Simulation summary

Ca2Ga2SeS4 in P-3m1; HSE06+D3; ΔE_f: -1.4 eV atom⁻¹
BiAsTe3 in R3m; optB86b-vdW; ΔE_f: -0.1 eV atom⁻¹
Li7W5O16 in Cm; r2SCAN; ΔE_f: -2.3 eV atom⁻¹
ordered Mg0.25Hg0.25Zn0.5S in I-42m; r2SCAN; ΔE_f: -0.9 eV atom⁻¹
N2O in Pnma; optB86b-vdW; ΔE_f: 0.0 eV atom⁻¹
zinc-blende ZnTe; PBE0; ΔE_f: -0.6 eV atom⁻¹ [lab value: formation enthalpy -120 kJ/mol, or -0.622 eV/atom (cubic)]
sulvanite-type copper tantalum telluride; r2SCAN+rVV10; ΔE_f: -0.3 eV atom⁻¹
La2Ni2Au in Cmmm; r2SCAN; ΔE_f: -0.5 eV atom⁻¹
Zr4CuAl in I422; r2SCAN; ΔE_f: -0.2 eV atom⁻¹
Pr2Ni3Rh in R-3m; r2SCAN; ΔE_f: -0.4 eV atom⁻¹
Sc3Ru3CP2 in P-62m; r2SCAN; ΔE_f: -0.9 eV atom⁻¹
ordered TiSn0.25Si0.75 in P21/m; r2SCAN; ΔE_f: -0.6 eV atom⁻¹
BaZr4(AsO4)6 in R-3; r2SCAN; ΔE_f: -2.3 eV atom⁻¹
LiSbS in P4/nmm; HSEsol; ΔE_f: -0.8 eV atom⁻¹
Hf2Ga3 in Fdd2; r2SCAN; ΔE_f: -0.6 eV atom⁻¹
Ca3ErPd4 in P4/mmm; r2SCAN; ΔE_f: -0.8 eV atom⁻¹
YPdAg2 in I4/mmm; r2SCAN; ΔE_f: -0.5 eV atom⁻¹
PdTi3Se6 in R-3; r2SCAN+rVV10; ΔE_f: -1.2 eV atom⁻¹
LaMnPN in P4/nmm; r2SCAN; ΔE_f: -0.9 eV atom⁻¹
BiTa3O9 in Pnma; r2SCAN+rVV10; ΔE_f: -2.8 eV atom⁻¹
Sc3MgAu4 in Im-3m; r2SCAN+rVV10; ΔE_f: -0.8 eV atom⁻¹
La2(CN2)3 in C2/m; HSE06; ΔE_f: -0.8 eV atom⁻¹ [lab value: La2(CN2)3 (phase not stated): formation enthalpy -229 kcal/mol (298 K)]
Ca2CdO3 in P-3m1; r2SCAN; ΔE_f: -2.6 eV atom⁻¹
Bi4Sb3Te in Pm; r2SCAN+rVV10; ΔE_f: 0.0 eV atom⁻¹